DFT results

HgCo$_2$O$_4$ in Fd-3m, cubic by r2SCAN+U → crystallographic density D$_x$ 8.50 g/cm^3, signed distance to the hull of all other phases (positive above) 54 meV per atom
Y$_4$Ta$_{20}$Bi$_4$Sb$_7$O$_4$ in C2/m, monoclinic by r2SCAN+rVV10 → crystallographic density D$_x$ 12.52 g/cm^3, signed distance to the hull of all other phases (positive above) 111 meV per atom, cohesive energy 6.56 eV per atom, N(E$_F$) 0.38 per eV per atom
WAs2Te2 in P3m1 by r2SCAN+rVV10 → crystallographic density D$_x$ 7.54 g/cm^3, signed distance to the hull of all other phases (positive above) 28 meV per atom, cohesive energy 3.95 eV per atom
CeHfO$_4$ in I4$_1$/a, tetragonal by DFT-r2SCAN → crystallographic density D$_x$ 8.50 g/cm^3, signed distance to the hull of all other phases (positive above) 70 meV per atom, cohesive energy 7.31 eV per atom
MgWO$_4$ (magnesium tungstate) in C2/m, monoclinic by DFT-r2SCAN → crystallographic density D$_x$ 5.60 g/cm^3, signed distance to the hull of all other phases (positive above) 45 meV per atom, cohesive energy 6.12 eV per atom; vs measured: MgWO4 (P2/c): density 6.89 g/cm³
LaSn$_3$NbW$_3$O$_{16}$ in P1, triclinic by DFT-r2SCAN → crystallographic density D$_x$ 6.37 g/cm^3, signed distance to the hull of all other phases (positive above) 51 meV per atom, cohesive energy 6.06 eV per atom
Mg$_2$ZnN$_2$ in P3m1, trigonal by DFT-r2SCAN → crystallographic density D$_x$ 4.16 g/cm^3, signed distance to the hull of all other phases (positive above) 87 meV per atom, cohesive energy 3.48 eV per atom
AgGaAlP$_5$ in I-4, tetragonal by DFT-r2SCAN → crystallographic density D$_x$ 3.76 g/cm^3, signed distance to the hull of all other phases (positive above) 84 meV per atom, cohesive energy 3.54 eV per atom
LaAg$_6$In$_6$ in P4/nbm, tetragonal by DFT-r2SCAN → crystallographic density D$_x$ 8.34 g/cm^3, cohesive energy 2.87 eV per atom, N(E$_F$) 0.338 per eV per atom
Ag$_3$Cd$_3$Ga$_{11}$Te$_{20}$ in R3, rhombohedral by r2SCAN+rVV10 → crystallographic density D$_x$ 5.94 g/cm^3, signed distance to the hull of all other phases (positive above) 34 meV per atom, cohesive energy 2.98 eV per atom
CaTi$_3$N$_4$ in P6$_3$/mmc, hexagonal by DFT-r2SCAN → crystallographic density D$_x$ 4.79 g/cm^3, signed distance to the hull of all other phases (positive above) 33 meV per atom, cohesive energy 6.17 eV per atom, N(E$_F$) 0.15 per eV per atom
In$_3$SeS$_3$ in I-43m, cubic by DFT-r2SCAN → crystallographic density D$_x$ 5.30 g/cm^3, signed distance to the hull of all other phases (positive above) 72 meV per atom, cohesive energy 3.32 eV per atom, N(E$_F$) 0.27 per eV per atom